First-principles data

Within HSE, a Ga(Mn)^{0} center in Cu2GaMnSe4 (space group I-42m, no. 121) (32-atom cell) is found to have a total magnetization of the cell of 12 μB and a largest local magnetic moment (spin contribution) of 4.426 μB.

Within MACE-MPA-0 (machine-learned potential), Cl8F2In4TiV (space group I4/mmm, no. 139) is found to have a transverse wave speed cT in a polycrystalline solid of 1.667 km s⁻¹ and a θD from the mean sound velocity of 182.5 K.

A slab cut parallel to the (101) plane of RhSn2 (about 11 Å thick, with Ga for the outermost Sn) was studied in HSE, where its workfunction equals 4.56 eV.

A Co(Li) center (8-fold site) in Li9NS3 (space group Pm-3m, no. 221) (1 in 36) was studied in r²SCAN, where its total magnetization of the cell equals 2 μB and its largest local magnetic moment (spin contribution) equals 1.747 μB.

Within HSE, the (100) face of Ag2F8Rh (space group C2/m, no. 12) (4.8 Å film) is found to have a DOS near EF (about ±0.2 eV) of 0.153 states/eV per atom, a spin polarisation near the Fermi level of -100 % and a largest local magnetic moment (spin contribution) of 1.141 μB.

Within WC, the (100) surface of Mg7InSn2 (space group I4/mmm) (9.6 Å film) (remark: doubtful: it includes the strain energy of another functional's geometry) is found to have a surface energy σ of 0.63 J/m².

Within LDA, Cu7Al (space group R-3m) (remark: doubtful: it includes the strain energy of another functional's geometry) is found to have a formation energy per atom of -0.01 eV per atom.

CuSc2Y (space group Cmcm, no. 63) was studied in GGA-PBEsol, where its K0 equals 62 GPa.

In the lab, AlTa3 (phase not stated) shows a formation enthalpy of -37.2 kJ/mol (298 K, Knudsen effusion mass spectrometry). Within r2SCAN+SOC, AlTa3 (space group Cmcm, no. 63) is found to have a formation energy per atom of -0.20 eV per atom.

A V(O)^{0} center (next to 3 Sc and 1 Zn) in ordered Sc2Cd0.5Zn0.5O4 (space group F-43m, no. 216) (28-atom cell) was studied in HSE, where its average nearest-neighbor outward relaxation at the defect site equals -0.053 Å and its largest displacement of a host atom equals 0.477 Å.

A Co(Fe) center in FeNiPt2 (space group P4/mmm, no. 123) (25% Co) was studied in optB86b-vdW, where its DOS near EF (about ±0.4 eV) equals 1.079 states/eV per atom, its spin polarisation near the Fermi level equals -48.54 %, its total magnetization of the cell equals 17.21 μB and its largest local magnetic moment (spin contribution) equals 3.053 μB.

Within GGA-PBEsol, MgZn2HgSSe3 (space group Pm) is found to have a polycrystalline longitudinal elastic wave velocity vl of 3.979 km s⁻¹, a transverse wave speed cT in a polycrystalline solid of 1.934 km s⁻¹ and a θD from the mean sound velocity of 224.4 K.

Within r²SCAN, the (010) face of ordered Cd0.8Hg0.2Se0.2Te0.8 (space group Cm, no. 8) (9.1 Å film) is found to have an IP of 5.52 eV.

The (100) face of MoPd8 (space group I4/mmm, no. 139) (8.2 Å film) was studied in r²SCAN, where its DOS near EF (about ±0.2 eV) equals 1.154 states/eV per atom.

A Cu(Zn) center in Cd2SSe2Zn (space group Cmc21, no. 36) (1 in 6) was studied in HSE, where its calculated widest DOS gap near the Fermi level EF equals 1.086 eV, its calculated energy of the lowest unoccupied state relative to the highest occupied state equals 0.564 eV, its total magnetization of the cell equals 1 μB and its largest local magnetic moment (spin contribution) equals 0.457 μB.

Within r²SCAN, a Li(Ga) center (4-fold site) in AgAu4Ba2Ga3 (space group P-4m2, no. 115) (1 in 12) is found to have a DOS near EF (about ±0.4 eV) of 0.469 states/eV per atom.

A neutral Br vacancy (site 1 of 2) in Ag4Br3I (space group I-42m) (32-atom cell, from the pure elements) was studied in HSE (remark: doubtful: it includes the strain energy of another functional's geometry), where its formation enthalpy equals 3.18 eV.

The (10-10) face of CoO (space group P63mc, no. 186) (4.7 Å film) was studied in GGA-PBEsol (remark: not the ground state), where its surface energy σ equals 0.37 J/m².

Within GGA-PBEsol, a Hf(Ta) center (8-fold site) in NbTa2W4 (space group Cm, no. 8) (1 in 8) is found to have a DOS near EF (about ±0.4 eV) of 0.692 states/eV per atom.

A Sb(Ge) center (site 5 of 5) in ordered Sn0.3125Ge0.3125Si0.375 (space group P3m1, no. 156) (1 in 15) was studied in LDA (remark: doubtful: it includes the strain energy of another functional's geometry), where its substitution energy E_sub equals 0.55 eV.

A V(O)^{0} center (next to 2 Cr and 4 Mg) in CrMg6NiO8 (space group P4/mmm, no. 123) (32-atom cell) was studied in r²SCAN, where its average nearest-neighbor outward relaxation at the defect site equals -0.008 Å and its largest displacement of a host atom equals 0.095 Å.

Within r2SCAN+rVV10, AgCo2Sn4 (space group R-3m, no. 166) (remark: doubtful: it includes the strain energy of another functional's geometry) is found to have a formation energy per atom of 0.05 eV per atom.

Within HSE, the (11-20) face of BaSnZn (space group P63/mmc, no. 194) (9.3 Å film) is found to have a calculated band gap of 0.51 eV.

A Hf(Sr) center (16-fold site) in Ag11Sr3 (space group C2/m, no. 12) (1 in 6) was studied in GGA-PBEsol, where its cell length a equals 14.48 Å, its unit-cell parameter b equals 9.617 Å, its lattice parameter c equals 4.517 Å, its mean dopant–neighbour distance over the 16 closest atoms equals 3.272 Å and its ΔV_atom/V_atom equals -2.620 %.

Ca2Rh2In7Sn (space group Cm) (far pair) was studied in GGA-PBEsol (remark: doubtful: the cell, or its vacuum, may be too small for this result), where its defect pairing energy (negative when pairing is favourable) equals 0.093 eV.

An ultrathin sheet of Hf2S4Te2V was studied in r²SCAN, where its workfunction equals 5.74 eV.

Within EV93, In2O7V2 (space group C2/m, no. 12) (remark: doubtful: the gap is so narrow that the bands may be inverted) is found to have a me* of 0.81 m₀.

ordered Sb8Te2.5Se0.5 (space group P2/m, no. 10) was studied in PET-OMAD-S (machine-learned potential) (remark: doubtful: it includes the strain energy of another functional's geometry), where its formation energy per atom equals -0.06 eV per atom.

Within r²SCAN, the (001) surface of K2TlBr3 (space group Immm) (20.9 Å film) is found to have a conduction band minimum below the vacuum level of 1.19 eV.

The (110) face of CuNiRu2 (space group P4/mmm, no. 123) (7.2 Å film) was studied in r²SCAN, where its DOS near EF (about ±0.2 eV) equals 1.647 states/eV per atom.

A Li(i)^{0} center in stannite-type Cu2GeMnSe4 (32-atom cell, from the pure elements) was studied in optPBE-vdW (remark: doubtful: it includes the strain energy of another functional's geometry), where its formation enthalpy equals -0.91 eV.

Within BEEF-vdW, the (11-20) surface of BaMoF6 (space group R-3m) (3.7 Å film) is found to have an IP of 5.38 eV.